Simulation summary

wurtzite gallium nitride, interstitial iridium (Irᵢ), charge 0, spin 1/2, about Cs symmetry, nucleus: Ga with 4 N at 1.95 to 1.99 Å and 1 Ir at 2.58 Å, 2.58 Å from the atom with the most spin, mean of 2 alike
functional: HSE
remark: the isotropic part lacks core polarization
⁶⁹Ga A-tensor eigenvalue of least magnitude: -10.8 MHz
intermediate-magnitude principal value of the ⁶⁹Ga hyperfine tensor: -12.3 MHz
⁶⁹Ga principal hyperfine coupling constant (largest in magnitude): -12.9 MHz